* interstitial hydrogen in amorphous indium gallium zinc oxide (In:Ga:Zn = 4:1:1), average of all samples: HISS + transition-state theory with r²SCAN prefactors (remark: a learned potential made the glass; the activation energy is too high, to judge by measurements) log10 of the defect's diffusivity in cm²/s (at 100 °C, Fermi level at the conduction band minimum, with trapping at charge -1) -20.8, log10 of the defect's diffusivity in cm²/s (at 200 °C, Fermi level at the conduction band minimum, with trapping at charge -1) -16.7, log10 of the defect's diffusivity in cm²/s (at 300 °C, Fermi level at the conduction band minimum, with trapping at charge -1) -14.0